Computed values

Q: What does r²SCAN ΔSCF on r²SCAN+rVV10 geometries give for a C atom (in CO; bonded to O, and to O and C of the surface) of reacted CO (turned into C2H3O (with CH3 from the slab, on O)) on α-cristobalite SiO2(101) with a surface OCH3 density of 4.9 nm⁻² (coverage 0.61 per nm²) (remark: not checked against measurements; other products may be lower; less sure, as electrons probably drifted into a level that the hole pulls down)?
A: The core-level C 1s binding-energy shift (relative to C bonded to O in gaseous CO) is -2.57 eV and the final-state (screening) part of the C 1s shift (relative to C bonded to O in gaseous CO) is -2.91 eV.